Computed values

Formula & Space group & Case & Functional & Calculated energy band gap [eV] \\
\hline
Zn4HgSeTe4 & Cm, #8 & (001) biaxial strain, ε = -0.75% & vdW-DF3-opt2 & 0.26 \\
Zn2WTi3 & P4/mmm, #123 & - & HISS & 0.00 \\
Al2CaTe4 & P4/nbm, #125 & (001) biaxial strain, ε = -1% & HSE06 & 1.97 \\
GaScLi2S4 & I-4, #82 & - & r2SCAN & 3.09 \\